Computed values

With r²SCAN+rVV10, we obtain for the band of the bend of OH bonded to two Hf (the highest in wavenumber of 4 such; one mode per cell) at the reacting site after the step O-H* + HfCl4 → O-HfCl3* + HCl on amorphous HfO2 with 6.7 OH per nm² (1.2 nm² cell) (remark: not checked against measurements; one small patch, and a learned potential made the glass; the product may have lower forms) an integrated IR absorption intensity per cell, polarised along the surface normal of 51 km/mol.
Calculations on the band of the antisymmetric Al-O stretch of O bonded to three Al and Hf (mixed with the Al-O stretch of O bonded to three Al and Hf; Hf-O stretch of O bonded to three Al and Hf; the lower in wavenumber of 2 such; one mode per cell) at the reacting site before the step HfCl3* → HfCl2* + Cl* (earlier: HfCl4 dissociates at its bond to Cl) on bare α-Al2O3(0001) slab (supercell cross-section 1.4 nm²) with rev-vdW-DF2 (remark: not checked against measurements; other bonds also changed, which the equation doesn't show) yield an integrated IR absorption intensity per cell, polarised along the surface normal of 83 km/mol.
With DFT-PBEsol, we obtain for the band of the Si-N stretch of NH2 bonded to Si (mixed with the motion of the slab's own bonds; 3 modes per cell) at the reacting site after the step N-H* + Hf(MeCp)2Me(OMe) → N-Hf(MeCp)2(OMe)* + CH4 on β-Si3N4(0001) with 6.0 NH2 and 6.0 NH per nm² (1.5 nm² cell) (remark: not checked against measurements; the product may have lower forms; rough, from few k-points) a per-cell infrared absorption intensity summed over x and y in the surface plane of 230 km/mol.
With r²SCAN+rVV10, we obtain for the band of the symmetric Ge-H stretch of GeH3 bonded to Si (one mode per cell) at the reacting site after the step GeH4(g) → GeH3* + H* (at the two atoms of one dimer (bare Si and bare Si)) on clean Si0.25Ge0.75(001)-2×1 (2.5 nm² cell) (remark: not checked against measurements; the product may have lower forms) an integrated IR absorption intensity per cell, polarised along the surface normal of 16 km/mol.